Calculated properties

When rock-salt YN (Fm-3m) is calculated with GGA-PBEsol (remark: without LO-TO splitting), the highest Γ-point phonon frequency is 182 cm⁻¹. When In4PNSb2 (R3m) is calculated with PET-OMAD-S (machine-learned potential), the formation enthalpy is 0.14 eV/atom. We ran vdW-DF-cx on PtIrMg4Si2 (P-6m2) (with the lattice vectors of Mg4IrPtAl2) and found that its density of states N(E) averaged over approximately E_F ± 0.2 eV is 0.160 states/eV per atom. When TiHfY2N2O4 (C2) is calculated with GGA-PBEsol, the formation enthalpy is -2.82 eV/atom. When LiHf (P4/nmm) is calculated with GGA-PBEsol, the out-of-plane (c-axis) ρλ product is 18.56 10⁻¹⁶ Ω m². When γ-titanium aluminide (applied [001]–[110] shear of +1.2%) is calculated with GGA-PBEsol, the lowest Γ-point phonon frequency excluding acoustic modes (imaginary reported as negative) is 270.3 cm⁻¹. We ran PET-OMat-S (machine-learned potential) on AuCa2N (R-3m) and found that its lowest Γ-point phonon frequency excluding acoustic modes (imaginary reported as negative) is 71.29 cm⁻¹. We ran WC on Ni3AuSn2 (P6/mmm) (on the lattice of Ni3InSn2) and found that its total magnetic moment per atom is 0.00 μ_B/atom. When HgCd2MgTe4 (Amm2) is calculated with PET-OMat-S+D3(BJ) (machine-learned potential), the formation enthalpy is -0.40 eV/atom. When hcp Hf (P63/mmc) (-0.5% biaxial strain in the (10-10) plane) is calculated with HSEsol, the lowest Γ-point phonon frequency excluding acoustic modes (imaginary reported as negative) is 75.61 cm⁻¹. We ran DD-RSH-CAM on CdSr2O3 (P-3m1) and found that its computed lowest direct band-gap energy E_dir is 4.799 eV. When Pd2RbCs3TeSe3 (P1) is calculated with r²SCAN (remark: doubtful), the conduction-band effective mass is 0.79 mₑ.